DFT results

At the PBEsol level, a (110) slab of Zr2TaFe (thickness ~9 Å, Ru replacing the outermost Fe atoms) shows a density of states within about 0.2 eV of the Fermi level of 0.885 states/eV per atom. According to optPBE-vdW, the (110) surface of SrFe2ZrO6 (Pmn21) (8.8 Å film) (remark: not the ground state) has a density of states within about 0.2 eV of the Fermi level of 0.321 states/eV per atom, a spin polarisation near the Fermi level of -88.50 % and a largest spin moment on one atom of 3.697 μB. According to v2-sregTM, the (110) ZrCd surface (#129) (4.3 Å thin film) has a density of states within about 0.2 eV of the Fermi level of 1.132 states/eV per atom. According to PBEsol, the (010) Y2Rh2Zn surface (#71) (11.6 Å thin film) has a density of states within about 0.2 eV of the Fermi level of 0.568 states/eV per atom. According to r2SCAN+SOC, Ta5W4Cu (#123) has a density of states within about 0.2 eV of the Fermi level of 0.796 states/eV per atom. At the HSE06 level, the (001) surface of Ca3RhCu (Pmmn) (12.9 Å film) shows a density of states within about 0.2 eV of the Fermi level of 0.328 states/eV per atom. At the HSE12 level, the (010) AlCu surface (#11) (11.9 Å thin film) shows a density of states within about 0.2 eV of the Fermi level of 0.253 states/eV per atom. At the optB88-vdW level, the (110) surface of MgSc5Ir4 (P4/mmm) (4.4 Å film) (remark: doubtful) shows a density of states within about 0.2 eV of the Fermi level of 0.703 states/eV per atom. According to r2SCAN, the (110) NiCu4 surface (#87) (4.0 Å thin film) (remark: doubtful) has a density of states within about 0.2 eV of the Fermi level of 0.551 states/eV per atom. At the PBEsol level, the (110) HfFeRhAl surface (#216) (10.8 Å thin film) shows a density of states within about 0.2 eV of the Fermi level of 0.622 states/eV per atom, a spin polarisation near the Fermi level of -32.68 % and a largest spin moment on one atom of 1.575 μB. According to BLYP, the (11-20) BaPd2Ge surface (#194) (8.8 Å thin film) (remark: doubtful) has a density of states within about 0.2 eV of the Fermi level of 0.809 states/eV per atom. According to PBEsol, Sn2GeSi (Ama2) has a density of states within about 0.2 eV of the Fermi level of 0.106 states/eV per atom. According to HSEsol, Hf6ZrTi2 (#191) has a density of states within about 0.2 eV of the Fermi level of 0.566 states/eV per atom. According to vdW-DF2, BaSrZn2SiSn (#156) has a density of states within about 0.2 eV of the Fermi level of 0.258 states/eV per atom. According to HSE06, the (10-10) BaRuV2O8 surface (#164) (14.3 Å thin film) has a density of states within about 0.2 eV of the Fermi level of 0.175 states/eV per atom, a spin polarisation near the Fermi level of 75.64 % and a largest spin moment on one atom of 1.477 μB. According to LDA, the (100) surface of CaPd2Sn (Pna21) (11.2 Å film) has a density of states within about 0.2 eV of the Fermi level of 0.565 states/eV per atom. At the HSE06 level, a (100) film of BaRuIrAs2 (about 8 Å thick, with Cu for the outermost Ru) shows a density of states within about 0.2 eV of the Fermi level of 0.271 states/eV per atom. At the PBEsol level, ScHfGe4 (#38) shows a density of states within about 0.2 eV of the Fermi level of 0.284 states/eV per atom. According to optB86b-vdW, the (001) CrAl2 surface (#141) (17.3 Å thin film) has a density of states within about 0.2 eV of the Fermi level of 0.647 states/eV per atom, a spin polarisation near the Fermi level of 20.03 % and a largest spin moment on one atom of 3.137 μB. According to HSE06, the (110) Ru4Rh5 surface (#139) (11.3 Å thin film) has a density of states within about 0.2 eV of the Fermi level of 0.845 states/eV per atom. At the PBEsol level, the (100) V4Ru4Ni5 surface (#87) (4.6 Å thin film) shows a density of states within about 0.2 eV of the Fermi level of 1.024 states/eV per atom. According to r2SCAN, the (001) V6W5Mo surface (#71) (12.9 Å thin film) has a density of states within about 0.2 eV of the Fermi level of 0.867 states/eV per atom. According to r2SCAN+SOC, the (100) NbRu3 surface (#139) (7.7 Å thin film) has a density of states within about 0.2 eV of the Fermi level of 1.083 states/eV per atom. At the HSE06 level, the (10-10) β-Cr2N surface (#162) (4.1 Å thin film) shows a density of states within about 0.2 eV of the Fermi level of 0.666 states/eV per atom.